SiAsSe3 (space group R-3) by r2SCAN+rVV10 → elastic shear modulus 10.5 GPa, E 26.5 GPa, Poisson ratio 0.26, density 4.37 g cm⁻³, bulk modulus B 12.0 GPa, A^U 9.2
O6 Sc1 Y3 (space group Ia$\bar{3}$) by r2SCAN with spin–orbit coupling → magnitude of the valence-band spin splitting 0.00 meV, linear-in-k valence-band spin-splitting parameter 0.00 eV Å, conduction band spin-splitting energy 0.00 meV, spin-splitting parameter α of the conduction band 0.00 eV Å